Crystal; Symmetry; Case; Theory; Remark; Result
Si-Si bond cleavage in SiH(OH)₂-SiH₃ (a cluster model of silicon) by NH₂O⁻ in aqueous solution; -; 3 further explicit waters, etchant at 1 mol/L, associative path; ωB97M-V/SMD//B3LYP-D4; this method missed its lab check; Gibbs energy ΔG of the post-reactive complex relative to the reactants at infinite separation (25 °C) -127.5 kJ/mol
B4 zinc monoxide; -; osmium-on-zinc substitution (OsZn), charge +3, spin 1/2, about Cs symmetry, nucleus: O with 1 Os at 1.85 Å and 3 Zn at 2.12 to 2.19 Å, 1.85 Å from the atom with the most spin, mean of 2 alike; DD-PBE0 on HSE06 geometries; -; "Fermi contact hyperfine coupling a_iso of ¹⁷O -1.95 MHz; ¹⁷O dipolar hyperfine coupling T (A∥ = a_iso + 2T) -5.99 MHz; ¹⁷O NQCC 6.19 MHz; integrated spin magnetization in the atom's Voronoi volume 0.022 electrons"
amorphous In-Zn oxide (In:Zn = 1:1); -; "O atom (bonded to 3 In and 1 Zn; 2.44 Å from the defect) at an O vacancy with one H 2.3 Å away (charge -1; as H on metal; the missing O was bonded to 1 In and 3 Zn; the metals nearest to the vacant site are In at 1.5 Å, Zn at 1.7 Å, Zn at 1.9 Å, Zn at 2.4 Å and Zn at 3.4 Å)"; LAK on r²SCAN geometries; "such values missed their lab check; a learned potential made the glass; it may ionize in a larger cell; metals trap two of the electrons, and in HSE06 such forms are almost never as stable as charge +1; the sign means little, as η is near 1"; ¹⁷O quadrupolar coupling constant C_Q -0.88 MHz
ordered Hf₀.₅Zr₀.₅O₂; Pc; gallium–fluorine complex (GaHf–FO), polar orthorhombic phase, Hf and Zr in alternate (001) planes, charge -1, spin 1/2, on the O site with 2 Hf and 1 Zr at a mean 2.11 Å, about C1 symmetry, nucleus: Zr with 7 O at 2.01 to 2.30 Å, 3.45 Å from the atom with the most spin; HSE06; this charge is never the stable one; "integrated spin magnetization in the atom's Voronoi volume 0.010 electrons; N_s↑ − N_s↓ in the atom's PAW sphere 0.001 electrons; d contribution to the site's PAW-sphere spin magnetisation 0.007 electrons"
α-cristobalite SiO₂(101) surface with 4.9 single silanol groups per nm²; -; "band of the bend of OH bonded to Si (mixed with the Si-O stretch of OH bonded to Si; the lower in wavenumber of 2 such; one mode per cell) at the reacting site after the step O-H* + SiMe3(OMe) → O-SiMe2(OMe)* + CH4, 1.6 nm² cell"; rev-vdW-DF2; "such values missed their lab check in r2SCAN+rVV10; the product may have lower forms"; harmonic vibrational frequency 870 cm⁻¹
reaction Si3H8* → SiH3SiH2* + SiH3* on Co/Si-terminated CoSi(100) precovered with 1.9 (EtCp) per nm²; -; 1.56 nm² cell; rev-vdW-DF2; this method missed its lab check on clean surfaces' barriers; "reverse reaction barrier with respect to separately adsorbed products 1.44 eV; transition-state energy relative to the gas-phase reactant -2.49 eV"
a-In₂O₃; -; "10 non-hydroxyl O atoms (those within 4 Å of the defect) at interstitial H (charge -1; as a hydroxyl; nearest metals In at 2.6 Å, In at 2.7 Å, In at 2.7 Å, In at 2.8 Å and In at 2.9 Å)"; r²SCAN; "not checked against measurements; a learned potential made the glass; it may ionize in a larger cell; metals trap two of the electrons, and in HSE06 such forms are almost never as stable as charge +1; includes a lasting rearrangement of the glass; without the cell's charged background, about 0.2 eV higher per unit of positive charge"; mean initial-state ΔE_B(O 1s) relative to the same atoms with no defect -0.15 eV
Se-substituted 3C-SiC (F-43m) at a doping level of 1.5×10²¹ atoms/cm³ (3.12% of Si lattice positions); -; periodic array of neutral dopants, at the undoped r2SCAN lattice, site symmetry -43m, no spin-orbit coupling; r²SCAN; "not checked against measurements; another form is close in energy, and other methods may prefer it; the mass is rough, as the band is strongly mixed"; doped-to-undoped band velocity ratio at the Fermi surface, corrected for supercell band folding 0.75
otherwise clean Si(001)-2×1; -; reaction CH3* + H* → CH4(g) (recombinative desorption) at facing atoms of two dimer rows (Ge-CH3 and Ge-H), 2.36 nm² cell; rev-vdW-DF2//r²SCAN+rVV10; "not checked against measurements; a bare dimer is flat rather than buckled in some state; a state with two lone dangling bonds may have a lower, spin-polarized form"; overall reaction energy, products separated 0.30 eV
CaO (burnt lime); Fm3̄m; (110) cleavage, cut between atomic planes 1.69 Å apart, with Ca and O outermost on both sides; r²SCAN; -; "traction at a rigid opening displacement of 0.15 Å 11.0 GPa; traction at a rigid opening displacement of 0.3 Å 17.6 GPa; traction at a rigid opening displacement of 0.45 Å 21.1 GPa; traction at a rigid opening displacement of 0.6 Å 22.3 GPa; traction at a rigid opening displacement of 0.8 Å 21.6 GPa; traction at a rigid opening displacement of 1.05 Å 19.0 GPa"
N₂H₄(ad) on an Ir(111) slab preloaded with 1.9 C5H4Et groups per nm²; -; 1.61 nm² cell; r²SCAN+rVV10//rev-vdW-DF2; the same calculation in rev-vdW-DF2 missed its lab check on clean surfaces; adsorbate binding energy (negative = attractive) -1.49 eV
adsorbate-free Ge(100) with buckled Ge-Ge dimers in a p(2×2) arrangement; -; "surface Ge atom (bonded to 3 Ge, and to N of the adsorbate; 0.5 Å below the adsorbate-free surface's top heavy atom) beside the adsorbed product of the step ZrCp(NMe2)3 → Zr(C5H5)(NMe2)2* + NMe2*, coverage 0.78 per nm²"; PBEsol ΔSCF on r²SCAN+rVV10 geometries; "its lab check passed, but had no case like this; a 3p hole stands in for the 3d one; the product may have lower forms"; "Ge 3d5/2 BE (vs. E_vac of the adsorbate-free surface, one-point calibration to experiment) 34.11 eV; germanium 3d5/2 core-electron binding energy shift (ΔCEBE) from the same level in the substrate 0.29 eV"
clean (100) facet of the cubic polymorph of TaN (distorted structure); -; "Cl atom (in ClSi; bonded to Si, and to Ta of the surface) of reacted SiCl2 (split into ClSi (on N and Ta) and Cl (on Ta)), coverage 0.65 per nm²"; PBEsol ΔSCF on r²SCAN+rVV10 geometries; "its lab check passed, but had no case like this; the thin slab distorts; the surface is metastable, as it has a lower form; includes a rearrangement of the slab; the slab is probably too thin, so it may be 0.4 eV off; other products may be lower"; Cl 2p3/2 core-level binding energy relative to E_F (calibrated against one experimental peak) 199.44 eV
reaction AlH3(N(CH3)3)* → AlH3* + N(CH3)3* on Ru(0001) precovered with 2.5 acac per nm²; -; 1.59 nm² cell, acac: acetylacetonate; r²SCAN+rVV10//rev-vdW-DF2; "the same calculation in rev-vdW-DF2 missed its lab check on clean surfaces' barriers; the barrier may be too high, as the path starts above the reactants' lowest state; only an estimate, as no saddle converged; the clean surface's cell may differ in width"; ΔE_a,app (covered − clean), with gas-phase reference states 1.88 eV
amorphous In-Ga oxide (In:Ga = 1:2); -; "O atom (bonded to 3 Ga; to 1 In and 3 Ga without the defect; 2.59 Å from the defect) at an O vacancy holding one H (charge -1; as H on metal; the missing O was bonded to 2 In and 1 Ga; nearest metals In at 1.6 Å, Ga at 1.8 Å, In at 2.5 Å, Ga at 3.1 Å and Ga at 3.3 Å)"; LAK on r²SCAN geometries; "such values missed their lab check; a learned potential made the glass; metals trap two of the electrons, and in HSE06 such forms are almost never as stable as charge +1"; ¹⁷O quadrupolar coupling constant C_Q 3.60 MHz
a-Ga-Zn-O (cation ratio Ga:Zn = 1:5); -; "Zn atom (bonded to 4 O; 3.09 Å from the defect) at interstitial H (charge +1; as a hydroxyl; nearest metals Ga at 2.4 Å, Zn at 2.4 Å, Zn at 2.5 Å, Ga at 2.6 Å and Zn at 2.7 Å)"; LAK on r²SCAN geometries; "such values missed their lab check; a learned potential made the glass"; ⁶⁷Zn C_Q -29.1 MHz
the reaction Ti(CH3CH(CH3)O)4* → Ti(CH3CH(CH3)O)3* + CH3CH(CH3)O* on Si/Ti-terminated C54-TiSi2(131) (axes a < b < c); -; -; harmonic transition-state theory on rev-vdW-DF2; "this method missed its lab check on barriers; the barrier may be too low, as DFT didn't follow the whole path"; "log10 k_fwd (s⁻¹) at 200 °C 11.1; log10 k_fwd (s⁻¹) at 300 °C 11.4; log10 k_fwd (s⁻¹) at 400 °C 11.6; log10 of the reverse rate constant in s⁻¹ at 300 °C, per site at unit coverages -2.2; log10 of the fraction of gas-phase collisions with the surface that lead to reaction at 300 °C 0.0"
hydroxylated monoclinic HfO2(-111), with 2.3 terminal OH and 2.3 bridging OH per nm²; -; "band of the antisymmetric Hf-O stretch of OH bonded to two Hf (mixed with the Hf-F stretch of F bonded to Hf and W; one mode per cell) at the reacting site after the step O-H* + WF6 → O-WF5* + HF, 1.3 nm² cell"; PBEsol; "other bonds also changed, which the equation doesn't show; the product may have lower forms"; average length of the stretching bonds 2.137 angstrom
hexagonal AlN (P63mc) with Si substituting for 2.78% of the Al atoms (1.3×10²¹ cm⁻³); -; periodic array of neutral dopants, at the undoped r2SCAN lattice, site symmetry m, no spin-orbit coupling; HSE06 on r²SCAN geometries; "not checked against measurements; another form is close in energy, and other methods may prefer it"; "silicon character of the conduction band edge 3.4 %; conduction-band-edge spin splitting ΔE_c (minority − majority) -0.107 eV"
Ti₃AlC(001)/a-HfO₂/Ti₃AlC(001) stack; -; "C atom (bonded to 6 Ti at 2.08 to 2.13 Å; 3.0 Å from the defect's centre; 2.0 Å into the electrode from the electrode's outer plane) at interstitial O (4.0 Å into the electrode from the electrode's outer plane) in a stack"; PBEsol ΔSCF on r²SCAN geometries; "atoms' shifts narrowly missed their lab check; one small model of the interface; the stack's own moments are left out"; "change in the same atom's C 1s binding energy on introducing the defect 0.02 eV; C 1s ΔBE, initial-state part (with defect minus without, same atom) 0.04 eV; final-state (screening) contribution to the C 1s binding energy shift relative to the same atom in the defect-free structure -0.02 eV"
electron-induced loss of a singly charged chlorine cation from gas-phase TiCl₄(PH₃) leaving neutral TiCl₃(PH₃) and 2 free electrons; -; -; CCSD(T)//ωB97X-D3(BJ); "not checked against measurements; some of this molecule's thresholds have a large triples correction"; thermochemical onset at 0 K 16.31 eV
an extra Ti atom in amorphous Al3O3N; -; charge +3, Fermi level at mid-gap, mean over cells' lowest sites; PBEsol on r²SCAN geometries; "not checked against measurements; a learned potential made the glass; the glass settled further in some cells"; "dissolution energy relative to bulk Ti -0.17 eV; solution energy (atomic Ti reference) -5.99 eV"
4H-carborundum; P6₃mc; gold interstitial (Auᵢ), 4H polytype, charge 0, spin 1/2, about C1 symmetry, nucleus: Si with 4 C at 1.81 to 1.90 Å, 2.69 Å from the atom with the most spin; HSE06; this charge is never the stable one; "integrated spin magnetization in the atom's Voronoi volume 0.044 electrons; N_s↑ − N_s↓ in the atom's PAW sphere 0.002 electrons; p-projected spin magnetization within the atom's PAW sphere -0.001 electrons; d contribution to the site's PAW-sphere spin magnetisation 0.012 electrons"
a-Ga-Zn-O (cation ratio Ga:Zn = 1:2); -; O atom (bonded to 1 Ga and 3 Zn at 1.89 to 2.11 Å), defect-free, quenched sample 6; LAK on r²SCAN geometries; "such values missed their lab check; a learned potential made the glass"; ¹⁷O quadrupolar coupling constant C_Q -2.16 MHz